Crystal  Space group  Case  Method  Remark  Result
Zr₂W₂C₃  #166  -  MS-B86bl  doubtful: it includes the strain energy of another functional's geometry  ΔH_f -0.49 eV/atom
Bi3AsSe3Te3  R3m  -  r2SCAN+D3(BJ)  without LO-TO splitting  ω_max(Γ) 193 cm-1
BSi₂P  #122  -  PET-OMAD-S (machine-learned potential)  without LO-TO splitting  ω_max(Γ) 765 cm-1
NaSrInF₆  #149  cell parameters taken from NaSrGaF₆  DD-r2SCANH  -  calculated band gap 11.74 eV
In₅GaN₄As₂  #1  -  PET-OMat-S (machine-learned potential)  -  longitudinal wave velocity of the polycrystalline aggregate 4.665 km s⁻¹; transverse acoustic velocity v_T in polycrystalline form 2.389 km s⁻¹; elastic-constant Debye temperature T_D 299.7 K
BaNiBr₆  #166  -  PET-OMAD-S (machine-learned potential)  without LO-TO splitting  ω_max(Γ) 262 cm-1
Ba₄SbI₂Cl₃  #8  -  DFT-r2SCAN  -  ΔH_f -2.29 eV/atom
HfVW  #129  -  vdW-DF2  -  average volume per atom 18.1 Å^3/atom